DFT results

a Si dangling bond (backed by three C) near the interface of SiO2 on 4H-SiC(11-20) (0.8 Å into the 4H-SiC from interface 2, total charge +1, reaction: Si-H + H in a bond of the channel → bare Si + H2) was studied in HSE (remark: one path at one site in one model; an end point may not be fully relaxed; this method missed its lab check), where its energy of the final state relative to the neutral dangling bond alone, H2 in the gas and a hole at the valence edge of 4H-SiC equals -1.14 eV.